DFT results

According to r2SCAN+rVV10, a neutral Si atom on Ga's site in clean GaAs(110) surface under +3.0% in-plane strain (1.44 nm² cell) (remark: includes a rearrangement of the surface) has a mean length of the Si atom's bonds to the host (in the third atomic layer) of 2.42 Å.